DFT results

Crystal & Space group & System & Functional & Remark & Result \\
\hline
β-Ga2O3 & C2/m & N substituting for O, Wyckoff position 4i, 3-fold coordinated by Ga, average bond length 1.87 Å & DD-RSH-CAM & this method missed its lab check on levels & 0–0 transition energy for hole capture starting from charge state -1 4.29 eV; dFC (hole capture, initial charge state -1) 1.11 eV; average phonon energy for hole capture in charge state -1 62 meV; lower bound on the electron–phonon coupling strength (Huang–Rhys S) for hole capture at defect charge -1 17.8; ΔEb (classical, nonradiative hole capture, q = -1) 2.29 eV; peak emission energy Eem for hole capture at charge -1 (if radiative) 3.18 eV \\
3C-SiC & F-43m & interstitial Ar atom & HSE06 & the carriers may be the host's own; a lower state may be missing; this method missed its lab check on levels & 0–0 transition energy for hole capture starting from charge state +1 1.44 eV; dFC (hole capture, initial charge state +1) 0.29 eV; average phonon energy for hole capture in charge state +1 90 meV; lower bound on the electron–phonon coupling strength (Huang–Rhys S) for hole capture at defect charge +1 3.3; ΔEb (classical, nonradiative hole capture, q = +1) 1.11 eV; peak emission energy Eem for hole capture at charge +1 (if radiative) 1.14 eV \\
CaF2 & Fm-3m & Li on Ca's site & HSE06 & not checked against measurements & 0–0 transition energy for electron capture starting from charge state 0 8.05 eV; relaxation energy for electron capture in charge state 0 3.77 eV; mean phonon energy of the q → q − 1 electron-capture transition with q = 0 57 meV; S (Huang–Rhys, lower bound) for e⁻ capture at q = 0 66.0; classical NMP barrier (e⁻ capture, initial charge state 0) 1.21 eV; luminescence peak if a centre of charge 0 captures an electron radiatively 4.28 eV \\
GeSi3 & P-4m2 & Pd substituting for Si, ordered alloy, Wyckoff 1c, site NN: 4 Si, d_avg = 2.36 Å & r²SCAN with HSE06 band edges & this method missed its lab check on levels & 0–0 transition energy for electron capture starting from charge state +1 0.62 eV \\
2H-MoSe2 & - & Ru substituting for Mo & DD-RSH-CAM & - & 0–0 transition energy for electron capture starting from charge state +1 0.92 eV; relaxation energy for electron capture in charge state +1 0.18 eV; mean phonon energy of the q → q − 1 electron-capture transition with q = +1 20 meV; S (Huang–Rhys, lower bound) for e⁻ capture at q = +1 9.0; classical NMP barrier (e⁻ capture, initial charge state +1) 0.76 eV; luminescence peak if a centre of charge +1 captures an electron radiatively 0.74 eV \\
alpha-Al2O3 & R-3c & interstitial F & r²SCAN with HSE06 band edges & a lower state may be missing & 0–0 transition energy for electron capture starting from charge state 0 5.91 eV; relaxation energy for electron capture in charge state 0 2.77 eV; mean phonon energy of the q → q − 1 electron-capture transition with q = 0 75 meV; S (Huang–Rhys, lower bound) for e⁻ capture at q = 0 37.1; classical NMP barrier (e⁻ capture, initial charge state 0) 0.89 eV; full width at half maximum of the emission band at 300 K for electron capture at charge 0 1.13 eV \\
α-quartz SiO2 & - & N substituting for O & HSE06 & not checked against measurements & 0–0 transition energy for electron capture starting from charge state 0 4.09 eV; relaxation energy for electron capture in charge state 0 1.43 eV; mean phonon energy of the q → q − 1 electron-capture transition with q = 0 101 meV; S (Huang–Rhys, lower bound) for e⁻ capture at q = 0 14.3; classical NMP barrier (e⁻ capture, initial charge state 0) 1.23 eV; luminescence peak if a centre of charge 0 captures an electron radiatively 2.66 eV \\
wurtzite CdSe & P63mc & interstitial W atom & HSE06 & a lower state may be missing; this method missed its lab check on levels & 0–0 transition energy for hole capture starting from charge state +2 1.35 eV; dFC (hole capture, initial charge state +2) 0.66 eV; average phonon energy for hole capture in charge state +2 15 meV; lower bound on the electron–phonon coupling strength (Huang–Rhys S) for hole capture at defect charge +2 44.5; ΔEb (classical, nonradiative hole capture, q = +2) 0.18 eV; peak emission energy Eem for hole capture at charge +2 (if radiative) 0.69 eV \\
ferroelectric orthorhombic ZrO2 & - & C substituting for O, site 4a, local environment Zr: 3, O: 1, mean bond length at the site 2.23 Å & HSE06 & - & 0–0 transition energy for hole capture starting from charge state +2 2.91 eV; dFC (hole capture, initial charge state +2) 1.44 eV; peak emission energy Eem for hole capture at charge +2 (if radiative) 1.47 eV; spectral width of the emission at T = 300 K (h⁺ capture, initial q = +2) 0.79 eV \\
cubic AlAs & - & Na substituting for Al & r²SCAN with HSE06 band edges + a polaron self-interaction correction & - & 0–0 transition energy for electron capture starting from charge state -1 0.84 eV; relaxation energy for electron capture in charge state -1 0.34 eV; mean phonon energy of the q → q − 1 electron-capture transition with q = -1 34 meV; S (Huang–Rhys, lower bound) for e⁻ capture at q = -1 10.1; classical NMP barrier (e⁻ capture, initial charge state -1) 0.18 eV; full width at half maximum of the emission band at 300 K for electron capture at charge -1 0.33 eV \\
tetragonal PbTiO3 & P4mm & interstitial Ta & r²SCAN with HSE06 band edges & a lower state may be missing; an unsure finite-size correction; the guest may have taken a host atom's site & 0–0 transition energy for hole capture starting from charge state +4 1.91 eV; dFC (hole capture, initial charge state +4) 0.79 eV; average phonon energy for hole capture in charge state +4 69 meV; lower bound on the electron–phonon coupling strength (Huang–Rhys S) for hole capture at defect charge +4 11.5; ΔEb (classical, nonradiative hole capture, q = +4) 0.39 eV; spectral width of the emission at T = 300 K (h⁺ capture, initial q = +4) 0.59 eV \\
WO3 & P21/c & Zr substituting for W & r²SCAN with HSE06 band edges & - & 0–0 transition energy for electron capture starting from charge state -1 2.12 eV; relaxation energy for electron capture in charge state -1 1.19 eV; mean phonon energy of the q → q − 1 electron-capture transition with q = -1 56 meV; S (Huang–Rhys, lower bound) for e⁻ capture at q = -1 21.4; classical NMP barrier (e⁻ capture, initial charge state -1) 0.18 eV; full width at half maximum of the emission band at 300 K for electron capture at charge -1 0.68 eV \\
Al7InN8 & Cm & interstitial Ni atom, alloy with an ordered atomic arrangement & DD-RSH-CAM & a lower state may be missing; this method missed its lab check on levels & 0–0 transition energy for hole capture starting from charge state +1 3.26 eV; dFC (hole capture, initial charge state +1) 1.69 eV; average phonon energy for hole capture in charge state +1 51 meV; lower bound on the electron–phonon coupling strength (Huang–Rhys S) for hole capture at defect charge +1 33.3; ΔEb (classical, nonradiative hole capture, q = +1) 0.36 eV; peak emission energy Eem for hole capture at charge +1 (if radiative) 1.57 eV \\
2H-MoS2 & - & Sc substituting for Mo & r²SCAN+rVV10 with HSE06 band edges & this method missed its lab check on levels & 0–0 transition energy for electron capture starting from charge state 0 1.30 eV; relaxation energy for electron capture in charge state 0 0.02 eV; full width at half maximum of the emission band at 300 K for electron capture at charge 0 0.07 eV \\
2H-WS2 & - & Br substituting for S & DD-RSH-CAM & this method missed its lab check on levels & 0–0 transition energy for hole capture starting from charge state 0 1.11 eV; dFC (hole capture, initial charge state 0) 0.27 eV; average phonon energy for hole capture in charge state 0 21 meV; lower bound on the electron–phonon coupling strength (Huang–Rhys S) for hole capture at defect charge 0 12.7; ΔEb (classical, nonradiative hole capture, q = 0) 0.66 eV; peak emission energy Eem for hole capture at charge 0 (if radiative) 0.84 eV \\
cubic Sc2O3 & - & interstitial Cu atom & r²SCAN with HSE06 band edges & a lower state may be missing & 0–0 transition energy for electron capture starting from charge state +2 3.91 eV; relaxation energy for electron capture in charge state +2 1.06 eV; mean phonon energy of the q → q − 1 electron-capture transition with q = +2 64 meV; S (Huang–Rhys, lower bound) for e⁻ capture at q = +2 16.7; classical NMP barrier (e⁻ capture, initial charge state +2) 1.91 eV; full width at half maximum of the emission band at 300 K for electron capture at charge +2 0.67 eV \\